Calculated properties

According to r2SCAN+rVV10, the reaction H2O(g) → OH* + H* (dissociative adsorption; OH goes to the Ga atom and H to the P atom) at the two atoms of one dimer (bare Ga and bare P) on clean mixed-dimer GaP(001)-2×4 (computational cell spanning 2.36 nm^2) (remark: this method missed its lab check on barriers) has an activation barrier (from the adsorbed state) of 0.71 eV, a transition-state energy (relative to the separated reactants) of 0.09 eV and a reverse barrier of 0.92 eV.
At the optB88-vdW//rev-vdW-DF2 level, AlClI3(ads) on NiAl(100) with Al termination (remark: the same calculation in rev-vdW-DF2 missed its lab check; an adsorbate has partly split; some starts fell apart, so it may be short-lived) shows a formation energy (against Al(s), HCl(g), HI(g) and H2(g)) of -8.31 eV.
According to r²SCAN, the C-P pair (interstitial C and P on Mo's site) in Mo in Im-3m (108-site supercell, 3.54 Å apart, sharing 2 host neighbours, C beside 6 Mo) has a change in the relaxation volume on pairing of 0.0 Å³, a largest displacement of a host atom of 0.39 Å, a Bader charge of C of -1.49 e, a shortest C-Mo distance of 1.95 Å, a Bader charge of P of -1.00 e and a shortest P-Mo distance of 2.67 Å.
According to PBE0-D3(BJ)//ωB97X-D3(BJ), the gas-phase insertion TaBr5 + SiHCl → Ta(SiHBrCl)Br4 (remark: the same calculation in ωB97M-V missed its lab check on transition metals' reaction enthalpies; the bond is only partly broken in the product) has a reaction enthalpy at 298 K of -193.1 kJ/mol.
At the LAK on r2SCAN geometries level, an O atom (bonded to 2 In, 1 Ga and 1 Zn; 3.94 Å from the defect) at an O vacancy (charge 0; the missing O was bonded to 3 In; nearest metals In at 1.9 Å, In at 1.9 Å, In at 2.3 Å, Zn at 3.5 Å and Zn at 3.5 Å) in In-Ga-Zn oxide (amorphous, 3:1:2 metal atomic ratio) (remark: such values missed their lab check; a learned potential made the glass; the sign means little, as η is near 1) shows a quadrupole coupling C_Q of ¹⁷O of 3.96 MHz.
At the r²SCAN level, the Au_Si–H complex near the Si(001)/SiO2 interface (distance from interface 1 into the Si: 3.6 Å) (remark: one site in one model; one charge is only metastable; not checked against measurements) shows a transition level above valence band of Si (+1/0) of -0.21 eV and a transition level above valence band of Si (-1/-2) of 1.08 eV.
According to transition-state theory on r2SCAN+rVV10, the reaction Al-O + H2 → Al-H + H-O of one molecule with one Al-O bond in glassy Al3O3N (one typical site, r(Al–O) = 1.76 Å, CN of attacked Al = 2 O + 2 N, CN of leaving O = 3 Al, θ(Al–O–Al) = 93°, 137° from the reacting bond) (remark: not checked against measurements; a learned potential made the glass; other bonds change too; the attacked bond doesn't fully break; no tunnelling or back reaction) has a log10 of the prefactor in s⁻¹ (including the zero-point term, 25 °C) of 13.4, a log10 of the prefactor in s⁻¹ (including the zero-point term, 400 °C) of 13.1 and a log10 of the prefactor in s⁻¹ (including the zero-point term, 900 °C) of 12.9.
According to HSE06 + one-dimensional multiphonon theory, Mg on Al's site in rhombohedral LaAlO3 in R-3c (net spin 1 μB at charge 0 and 0 μB at charge -1) (remark: from an extrapolated curve; other routes probably dominate; such values missed their lab check badly, and real capture can be far faster) has a direct multiphonon capture cross-section at 300 K (hole capture at charge -1) of 5.8e-16 cm², a direct multiphonon capture cross-section at 150 K (hole capture at charge -1) of 4.4e-16 cm², a direct multiphonon capture cross-section at 450 K (hole capture at charge -1) of 7.1e-16 cm², a direct multiphonon capture coefficient at 300 K (hole capture at charge -1) of 4.2e-09 cm³/s and an activation energy of the capture cross-section near 300 K (hole capture at charge -1) of 0.02 eV.
According to r2SCAN+rVV10, the etch step (*C)2(*CH)CH + O(g) → (*C)2(*CH)C• + OH(g) (O• taking H) on hydrogen-terminated diamond(100) (2×1), a single H on every dimer atom (in-plane supercell area: 1.01 nm2) (remark: not checked against measurements; other bonds change too) has a reaction energy (from the separated reactants to the separated products) of -0.14 eV, a reaction energy (from the separated reactants to the adsorbed products, before desorption) of -1.25 eV and a desorption energy of the gaseous product of 1.11 eV.
At the PW6B95-D3(BJ)//ωB97X-D3(BJ) level, the gas-phase protolysis AlH(CH3)2 + HBr → AlH(CH3)Br + CH4 shows a reaction enthalpy at 298 K of -171.8 kJ/mol.
At the DD-PBE0 on HSE06 geometries level, the Mg_Hf–Nb_Hf complex in monoclinic hafnium dioxide in No. 14 (charge 0, spin 1/2, about C1 symmetry, nucleus: Nb with 7 O at 1.84 to 2.31 Å, part of the defect, 4.24 Å from the atom with the most spin) (remark: not checked against measurements; this charge is never the stable one) shows a quadrupole coupling eQVzz/h of ⁹³Nb of -51.9 MHz.
At the r2SCAN with a full core hole level, an O atom (neighbours Zn at 2.04 Å (which has 5 O), Zn at 2.07 Å (4 O), In at 2.08 Å (5 O), Zn at 2.15 Å (4 O); 2.41 Å from the defect) at an O vacancy (charge +2; the missing O was bonded to 1 In and 3 Zn; nearest metals Zn at 2.2 Å, Zn at 2.2 Å, Zn at 2.3 Å, In at 2.4 Å and Zn at 3.0 Å) in In-Ga-Zn oxide (amorphous, 1:3:6 metal atomic ratio) (1 eV broadening applied, energy calibrant: measured ZnO peak) (remark: such values missed their lab check; a learned potential made the glass; includes a lasting rearrangement of the glass) shows an onset of the O K-edge absorption (where the cross-section reaches 0.25 Mb) of 531.43 eV, a centroid of the O K-edge absorption (over 528 to 548 eV) of 538.47 eV, a peak energy of the O K-edge absorption (1st of 4 peaks) of 533.5 eV, a peak energy of the O K-edge absorption (2nd of 4 peaks) of 536.1 eV, a peak energy of the O K-edge absorption (3rd of 4 peaks) of 540.3 eV and a peak energy of the O K-edge absorption (4th of 4 peaks) of 546.3 eV.
At the HSE06 level, the Si_Zr–Si_Zr complex in monoclinic zirconium oxide in No. 14 (charge -1, spin 1/2, about C1 symmetry, nucleus: O with 4 Zr at 2.14 to 2.29 Å, 3.91 Å from the atom with the most spin) (remark: this charge is never the stable one) shows an isotropic ¹⁷O hyperfine coupling a of -2.25 MHz, an axial ¹⁷O hyperfine coupling b (A∥ = a + 2b) of -3.68 MHz, a quadrupole coupling eQVzz/h of ¹⁷O of -1.09 MHz, a field-gradient asymmetry η of 0.18, a net spin on the atom (in its Voronoi cell) of 0.042 electrons and a net p spin on the atom (in its PAW sphere) of 0.012 electrons.
At the HSE06+D3(BJ) level, a near-interface hydrogen interstitial in a-SiO2/ML-MoS2 (ML MoS2, d = 0.4 Å from interface 1, coordinated by 1 O for q = +1 and by 1 S for q = -1) (remark: one site in one model; a metastable level; this method missed its lab check) shows a transition level above valence band of monolayer MoS2 (0/-1) of 1.80 eV, a transition level below conduction band of monolayer MoS2 (0/-1) of 0.32 eV, a transition level above valence band of amorphous SiO2 (0/-1) of 4.50 eV and a transition level below conduction band of amorphous SiO2 (0/-1) of 2.98 eV.
According to PBEsol on r2SCAN geometries, the point defect Mn_i in ruthenium monosilicide in No. 221 (remark: not checked against measurements; it pushes an atom of Si off its site) has a solution energy (against bulk Mn) of 6.09 eV.
At the r2SCAN+rVV10 level, the etch step (*Si)Si(OH)3 + H2O(g) → *SiH + Si(OH)4(g) (H2O breaking the last Si-Si back bond; once the site has reacted with 2 H2O) on Si(110), with one H on each top Si atom (1.25 nm² cell) shows a Si-O distance at the transition state (a bond that the reaction forms) of 1.88 Å, a Si-H distance at the transition state (a bond that the reaction forms) of 3.48 Å, a O-H distance at the transition state (a bond that the reaction breaks) of 0.98 Å and a Si-Si distance at the transition state (a bond that the reaction breaks) of 3.02 Å.
At the ωB97M-V//ωB97X-D3(BJ) level, the reactant complex of the gas-phase protolysis SiF(CH3)2(N(CH3)2) + HF → SiF2(CH3)(N(CH3)2) + CH4 (2S+1 = 1) (remark: not checked against measurements) shows an enthalpy at 298 K relative to the separated reactants of -42.7 kJ/mol.
According to HSE06 ΔSCF on r2SCAN+rVV10 geometries, a Si atom (bonded to H and 3 C) of intact adsorbed SiHMe3 on amorphous Al2O3 with 7.2 F per nm² (coverage 0.90 per nm²) (remark: not checked against measurements; one small patch, and a learned potential made the glass; the surface is metastable, as it has a lower form) has a core-level Si 2p3/2 binding-energy shift (relative to Si bonded to H and 3 C in gaseous SiHMe3) of 1.06 eV.
According to r²SCAN, the polar Pca2₁ phase of HfO2 with 3.12 cat.% Ca and 6.25 cat.% Nb (zero pressure, single Hf29Nb2CaO64 SQS realization, uniform (no nucleation or domain walls) switching via Pbcm with through-plane O displacement past the cations) (remark: the same calculation in r2SCAN+rVV10 missed its lab check; real films switch at far lower fields) has an intrinsic coercive field from the path's steepest slope (forward) of 18.5 MV/cm and an intrinsic coercive field from the path's steepest slope (backward) of 19.0 MV/cm.
According to r2SCAN with semicore states, an O atom (bonded to 2 In and 2 Ga at 1.87 to 2.33 Å) in amorphous In-Ga mixed oxide with a molar In-to-Ga ratio of 2:1 (defect-free, melt-quenched sample 4) (remark: such values missed their lab check; a learned potential made the glass) has a quadrupole coupling C_Q of ¹⁷O of -2.64 MHz.
According to DD-r2SCAN, the Zr_Si–O_i complex in quartz (silicon dioxide) in No. 154 (spin magnetic moments of 1 and 0 μB in charge states +1 and 0, respectively) (remark: it has rearranged away from the named sites) has a transition level above valence band (+1/0) of 3.33 eV and a transition level below conduction band (+1/0) of 7.25 eV.
At the r²SCAN level, an O atom (bonded to 3 In and 1 Zn; 3.17 Å from the defect) at an O vacancy with one H 2.0 Å away (charge -1; as H on metal; the missing O was bonded to 1 In, 1 Ga and 1 Zn; the metals nearest to the vacant site are Zn at 1.6 Å, Ga at 1.7 Å, In at 2.3 Å, Zn at 3.4 Å and In at 3.4 Å) in In-Ga-Zn oxide (amorphous, 5:1:6 metal atomic ratio) (remark: such values missed their lab check; a learned potential made the glass; it may ionize in a larger cell; metals trap two of the electrons, and in HSE06 such forms are almost never as stable as charge +1) shows a quadrupole coupling C_Q of ¹⁷O of 1.94 MHz and a field-gradient asymmetry η of 0.74.
According to r2SCAN+rVV10, a shorted capacitor of wurtzite Al0.67Sc0.33N (0001) on Pt(111) and under Nb-ended NbN(111) (8 cation planes thick, ordered alloy with zigzag chains of the rarer cation, fcc Pt and rock-salt NbN strained to fit the film, abrupt single-domain model) (remark: not checked against measurements; the top electrode is strained by up to 5.0%; a band edge is near the Fermi level in r2SCAN+rVV10, so carriers may spill into the film) has a difference between the polarities in the two interfaces' mean electron barrier (polarized up minus down) of -0.82 eV.
According to r2SCAN with semicore states, an O atom (bonded to 4 In at 2.12 to 2.25 Å) in non-crystalline In2O3 (defect-free, melt-quenched sample 6) (remark: such values missed their lab check; a learned potential made the glass) has a quadrupole coupling C_Q of ¹⁷O of -2.25 MHz.